DFT results

K2Mg2Si2O7 [P-31m, no. 162]
functional: LDA
remark: without LO-TO splitting
highest zone-center phonon frequency: 954 cm-1

NbZnIn2 [P4/mmm]
functional: r²SCAN+SOC
density of states within about 0.2 eV of the Fermi level: 0.600 states/eV per atom
mean Fermi velocity: 4.519 10⁵ m/s

TaCo2P2 [P-3m1, no. 164], constrained to the ZrCo2P2 lattice
functional: PBEsol
density of states within about 0.2 eV of the Fermi level: 0.568 states/eV per atom
Drude plasma energy (mean over directions): 3.926 eV
Drude plasma energy (in the basal plane): 3.688 eV
Drude plasma energy (along c): 4.364 eV
resistivity times mean free path, ρλ (mean over directions): 13.21 10⁻¹⁶ Ω m²
resistivity times mean free path, ρλ (in the basal plane): 14.38 10⁻¹⁶ Ω m²

TiMo7 [P4/mmm, no. 123], (001) in-plane biaxial strain of -1%
functional: PBEsol
remark: without LO-TO splitting
highest zone-center phonon frequency: 305 cm-1

weberite-type La3TaO7 [Cmcm, no. 63], ε_[010] = -3%, uniaxial
functional: r2SCAN
lowest optical phonon at the zone centre (negative if imaginary): 53.61 cm⁻¹
mean electronic relative permittivity: 4.519
long-wavelength refractive index (mean over directions): 2.126

La2Se3 [R-3c, no. 167]
functional: HSE06
calculated band gap: 3.2 eV
measured: La2Se3 (I-43d): band gap = 2.3 eV

RaMgPH [P3m1, no. 156], (0001) in-plane biaxial strain of +1%
functional: HSEsol
remark: without LO-TO splitting
highest zone-center phonon frequency: 979 cm-1

MgNiO2 [I4_1/amd, no. 141]
functional: HSE06
remark: not the ground state
volume: 9 Å³/atom